DFT results

Calculations on wurtzite GaN with Sc on 25% of the cation sites ((0001) film at -1% biaxial strain, one quasi-random Ga36Sc12N48 cell) with r2SCAN meta-GGA (remark: not checked against measurements) yield a kt2 (electromechanical coupling) of 4.1 %.
Calculations on Zn-Zr co-doped wurtzite GaN with 12.5% Zn and 12.5% Zr on the cation sites (stress-free, Ga36Zn6Zr6N48 SQS supercell, one configuration) with r2SCAN+rVV10 (remark: not checked against measurements) yield a kt2 (electromechanical coupling) of 7.3 %.
Calculations on wurtzite AlN containing 83.3 at.% gallium relative to total cations (stress-free, Ga40Al8N48 SQS supercell, one configuration) with HSE06 hybrid DFT (remark: the same calculation in r2SCAN+rVV10 missed its lab check) yield a kt2 (electromechanical coupling) of 2.1 %.
Calculations on wurtzite GaN containing 33.3 at.% scandium relative to total cations ((0001) growth plane, +3% biaxial strain, disorder represented by a single quasi-random Ga32Sc16N48 supercell) with DFT-LDA (remark: not checked against measurements) yield a kt2 (electromechanical coupling) of 27.0 %.
Calculations on wurtzite Al0.83Sc0.17N with compensating vacancies on 4.17% of the cation sites and compensating vacancies on 4.17% of the N sites (stress-free, one quasi-random Al38Sc8N46 cell) with HSE06 hybrid DFT (remark: the same calculation in r2SCAN+rVV10 missed its lab check) yield a kt2 (electromechanical coupling) of 17.1 %.
Calculations on wurtzite GaN containing 25 at.% scandium relative to total cations (stress-free, Ga36Sc12N48 SQS supercell, one configuration) with HSE06 hybrid DFT (remark: not checked against measurements) yield a kt2 (electromechanical coupling) of 6.7 %.
Calculations on wurtzite Al0.75Sc0.25N containing 16.7 at.% gallium relative to total cations ((0001) growth plane, -3% biaxial strain, disorder represented by a single quasi-random Al28Sc12Ga8N48 supercell) with DFT-LDA (remark: the same calculation in r2SCAN+rVV10 missed its lab check) yield a kt2 (electromechanical coupling) of 5.0 %.
With r2SCAN+rVV10, we obtain for cation-deficient wurtzite AlN with 2.08% of cation sites vacant to compensate Hf on 6.25% of cation sites ((0001) growth plane, +2% biaxial strain, disorder represented by a single quasi-random Al44Hf3N48 supercell) (remark: this method missed its lab check) a kt2 (electromechanical coupling) of 16.6 %.
Calculations on Zn-Ta co-doped wurtzite AlN with 33.3% Zn and 16.7% Ta on the cation sites (stress-free, Al24Zn16Ta8N48 SQS supercell, one configuration) with HSE06 hybrid DFT (remark: the same calculation in r2SCAN+rVV10 missed its lab check; linear only in small strains) yield a kt2 (electromechanical coupling) of 16.8 %.
Calculations on In-La co-doped wurtzite AlN with 8.33% In and 8.33% La on the cation sites (stress-free, Al40In4La4N48 SQS supercell, one configuration) with r2SCAN meta-GGA (remark: the same calculation in r2SCAN+rVV10 missed its lab check) yield a kt2 (electromechanical coupling) of 5.7 %.
With r2SCAN meta-GGA, we obtain for wurtzite GaN containing 50 at.% scandium relative to total cations ((0001) growth plane, 0% biaxial strain, disorder represented by a single quasi-random Ga24Sc24N48 supercell) (remark: not checked against measurements) a kt2 (electromechanical coupling) of 23.0 %.
Calculations on Sr-Ti co-doped wurtzite GaN with 4.17% Sr and 4.17% Ti on the cation sites (stress-free, Ga44Sr2Ti2N48 SQS supercell, one configuration) with r2SCAN meta-GGA (remark: not checked against measurements) yield a kt2 (electromechanical coupling) of 1.7 %.
With GGA-PBEsol, we obtain for wurtzite AlN doped with O (6.25% of anion sites), charge-compensated by cation vacancies (2.08% of cation sites) ((0001)-oriented film, -1% biaxial strain, Al47N45O3 supercell) (remark: the same calculation in r2SCAN+rVV10 missed its lab check) a kt2 (electromechanical coupling) of 5.7 %.
Calculations on wurtzite Al0.75Sc0.25N containing 50 at.% gallium relative to total cations (stress-free, Ga24Sc12Al12N48 SQS supercell, one configuration) with r2SCAN+rVV10 (remark: this method missed its lab check) yield a kt2 (electromechanical coupling) of 9.0 %.
Calculations on Be-Sn co-doped wurtzite GaN with 25% Be and 25% Sn on the cation sites (stress-free, Ga24Be12Sn12N48 SQS supercell, one configuration) with DFT-LDA (remark: not checked against measurements) yield a kt2 (electromechanical coupling) of 3.2 %.
With r2SCAN+rVV10, we obtain for Mg-Si co-doped wurtzite GaN with 8.33% Mg and 8.33% Si on the cation sites ((0001) growth plane, -2% biaxial strain, disorder represented by a single quasi-random Ga40Mg4Si4N48 supercell) (remark: not checked against measurements) a kt2 (electromechanical coupling) of 0.8 %.
With r2SCAN meta-GGA, we obtain for Li-Hf co-doped wurtzite AlN with 12.5% Li and 25% Hf on the cation sites (stress-free, Al30Hf12Li6N48 SQS supercell, one configuration) (remark: the same calculation in r2SCAN+rVV10 missed its lab check) a kt2 (electromechanical coupling) of 30.7 %.
Calculations on wurtzite Ga0.75Sc0.25N containing 4.17 at.% lutetium relative to total cations (stress-free, Ga34Sc12Lu2N48 SQS supercell, one configuration) with r2SCAN meta-GGA (remark: not checked against measurements) yield a kt2 (electromechanical coupling) of 7.9 %.
Calculations on wurtzite AlN containing 8.33 at.% lanthanum relative to total cations (stress-free, Al44La4N48 SQS supercell, one configuration) with r2SCAN+rVV10 (remark: this method missed its lab check) yield a kt2 (electromechanical coupling) of 6.3 %.
Calculations on cation-deficient wurtzite Zn0.67Mg0.33O with 4.17% of cation sites vacant to compensate La on 8.33% of cation sites (stress-free, Zn26Mg16La4O48 SQS supercell, one configuration) with GGA-PBEsol (remark: not checked against measurements) yield a kt2 (electromechanical coupling) of 14.6 %.
With GGA-PBEsol, we obtain for wurtzite AlN with 8.33% In on the cation sublattice, the In atoms occupying only every other basal plane (no external stress, supercell composition Al44In4N48) (remark: the same calculation in r2SCAN+rVV10 missed its lab check) a kt2 (electromechanical coupling) of 6.6 %.
Calculations on wurtzite GaN containing 25 at.% neodymium relative to total cations (stress-free, Ga36Nd12N48 SQS supercell, one configuration) with GGA-PBEsol (remark: not checked against measurements) yield a kt2 (electromechanical coupling) of 4.5 %.
Calculations on Zn-Hf co-doped wurtzite GaN with 8.33% Zn and 8.33% Hf on the cation sites (stress-free, Ga40Zn4Hf4N48 SQS supercell, one configuration) with r2SCAN meta-GGA (remark: not checked against measurements) yield a kt2 (electromechanical coupling) of 3.2 %.
With DFT-LDA, we obtain for wurtzite Ga0.75Sc0.25N with O on 6.25% of the anion sites and compensating vacancies on 2.08% of the cation sites (stress-free, one quasi-random Ga35Sc12N45O3 cell) (remark: not checked against measurements) a kt2 (electromechanical coupling) of 8.1 %.